First-principles data

Task: estimate the RPBE on r2SCAN geometries result for Ag_Nb in a-NbN (mean over sites) (remark: not checked against measurements; a learned potential made the glass; only 1 site gave a value; sites were chosen for an easy hop of the host's atom).
Answer: ΔE‡ for the hop into a neighboring Nb vacancy 1.08 eV and relative activation energy for vacancy hopping vs Nb (barrier difference less binding) -0.11 eV

Q: What does RPBE on r2SCAN geometries give for Ir_Nb in a-NbN (mean over sites) (remark: not checked against measurements; a learned potential made the glass; some hops end in hardly any well; some hops don't start from their lowest state; sites were chosen for an easy hop of the host's atom)?
A: The ΔE‡ for the hop into a neighboring Nb vacancy is 1.15 eV.

Task: estimate the PBEsol on r2SCAN geometries result for Mo on Nb's site in amorphous NbN (mean over sites) (remark: not checked against measurements; a learned potential made the glass; the electronic state varies in some hops; sites were chosen for an easy hop of the host's atom).
Answer: ΔE‡ for the hop into a neighboring Nb vacancy 1.49 eV and relative activation energy for vacancy hopping vs Nb (barrier difference less binding) 0.08 eV